Simulation summary

formula	case	functional	remark	smallest-magnitude principal value of the ¹⁷O hyperfine tensor [MHz]	intermediate-magnitude principal value of the ¹⁷O hyperfine tensor [MHz]	¹⁷O HFC principal value Aii (greatest in magnitude) [MHz]	core correction A1c to the ¹⁷O Fermi-contact hyperfine coupling [MHz]
monoclinic zirconium oxide	Mg–Ti complex (Mg_Zr–Ti_Zr), charge -1, spin 1/2, about C1 symmetry, nucleus: O with 2 Zr at 2.01 to 2.04 Å and 1 Mg at 2.10 Å, 2.71 Å from the atom with the most spin	HSE	this charge is never the stable one	-0.01	-0.18	-20.3	5.51